Computed values

Formula & Case & Method & Remark & Result \\
\hline
the aqueous cleavage of the Al-O bond of Al(OH)2(H2O)-OSi(OH)3 (a cluster model of a silicate of Al) by two HF & 3 further explicit waters, etchant at 1 mol/L, its parts already together, a path on which the metal first binds the new group & ωB97M-V/C-PCM//B3LYP-D4 & this method missed its lab check; includes the metal's uptake of water; the metal may hold too few waters; forms with a further bridge, which can be much lower, were left out & Gibbs energy of the reactant complex relative to the separated reactants (25 °C) -27.1 kJ/mol; Gibbs energy of the first transition state relative to the separated reactants (Al-F forms and H transfer, 25 °C) 2.8 kJ/mol; Gibbs energy of the first intermediate relative to the separated reactants (with the bond whole and a new group other than water on the metal, 25 °C) -67.9 kJ/mol; Gibbs energy of the second transition state relative to the separated reactants (Al-F forms, 25 °C) -35.4 kJ/mol; Gibbs energy of the second intermediate relative to the separated reactants (with the bond whole and a new group other than water on the metal, 25 °C) -106.5 kJ/mol; Gibbs energy of the third transition state relative to the separated reactants (2 H transfers, 25 °C) -60.7 kJ/mol \\
the aqueous oxidation of the Si-Ge bond of Si(GeH3)(OH)2-GeH3 (a cluster model of SiGe) by peracetic acid & 3 further explicit waters, etchant at 1 mol/L, multistep oxidation & PBE0-D3(BJ)/SMD//B3LYP-D4 & this method missed its lab check & Gibbs energy of the reactant complex relative to the separated reactants (25 °C) 12.7 kJ/mol; Gibbs energy of the first transition state relative to the separated reactants (Si-O forms and 2 H transfers, 25 °C) 67.8 kJ/mol; Gibbs energy of the intermediate relative to the separated reactants (adduct, 25 °C) 63.2 kJ/mol; Gibbs energy of the second transition state relative to the separated reactants (Ge-O forms, Si-Ge breaks and O-O breaks, 25 °C) 58.6 kJ/mol; Gibbs energy of the product complex relative to the separated reactants (25 °C) -440.9 kJ/mol \\
aqueous cleavage of the Si-C bond of Si(OH)3-CH2SiH3 (a cluster model of SiC or SiCO) by two HF & 3 extra explicit H2O, [preassociated etchant] = 1 M, associative mechanism & ωB97M-V/SMD//B3LYP-D4 & this method missed its lab check & Gibbs energy of the reactant complex relative to the separated reactants (25 °C) 23.2 kJ/mol; Gibbs energy of the first transition state relative to the separated reactants (Si-F forms, 25 °C) 63.9 kJ/mol; Gibbs energy of the intermediate relative to the separated reactants (adduct, 25 °C) 56.7 kJ/mol; Gibbs energy of the second transition state relative to the separated reactants (Si-C breaks and H transfer, 25 °C) 164.6 kJ/mol; Gibbs energy of the product complex relative to the separated reactants (25 °C) -79.0 kJ/mol \\
Si–O bond cleavage in Si(OH)$_3$-OSi(OH)$_3$ (a cluster model of SiO$_2$) by HF in aqueous solution & microsolvated by 3 extra waters, 1 mol/L etchant, associative route & ωB97M-V/SMD//B3LYP-D4 & this method missed its lab check & Gibbs energy of the reactant complex relative to the separated reactants (25 °C) 15.9 kJ/mol; Gibbs energy of the first transition state relative to the separated reactants (Si-F forms, 25 °C) 58.3 kJ/mol; Gibbs energy of the first intermediate relative to the separated reactants (adduct, 25 °C) 32.8 kJ/mol; Gibbs energy of the second transition state relative to the separated reactants (H transfer, 25 °C) 34.4 kJ/mol; Gibbs energy of the second intermediate relative to the separated reactants (adduct, 25 °C) 30.8 kJ/mol; Gibbs energy of the third transition state relative to the separated reactants (Si-O breaks, 25 °C) 36.3 kJ/mol \\